First-principles data

formula & symmetry & functional & ε(0) \\
\hline
LiBF4 & I41/amd & r2SCAN meta-GGA & 17.7 \\
LiScSe$_2$ & Fd-3m & r2SCAN+rVV10 & 19.7 \\
K$_2$UZrO$_6$ & Fm-3m & DFT-LDA & 24.0 \\
SiOS & Cmc2$_1$ & r2SCAN+rVV10 & 5.4 \\